Computed values

We ran PBEsol on cobalt impurity at the (10-12)[1-210] symmetric tilt boundary in hexagonal close-packed ruthenium (one solute per 0.69 nm² of boundary area) (remark: the same calculation in r2SCAN missed its lab check) and found that its segregation energy from a substitutional site in bulk Ru (negative if bound) (most stable site) is -0.55 eV.